α-MoCl3 (space group C2/m) was studied in r²SCAN+U+rVV10, where its magnetic moment equals 0.00 μB per atom.
rhombohedral Ca4ZnTa3N8 (space group R-3m) was studied in DFT (r2SCAN), where its ε_1 at 633 nm equals 6.6 and its dielectric loss factor ε″ at 633 nm wavelength equals 1.8.
NaTl2NpBr8 (space group P2/m) was studied in hybrid DFT (HSE06), where its calculated E_g equals 0.16 eV.
monoclinic KCo(SeO4)2 (space group C2/m) was studied in r²SCAN+U, where its electron effective mass along the a axis equals 4.5 m0 and its effective electron mass in the b direction equals 8.7 m0.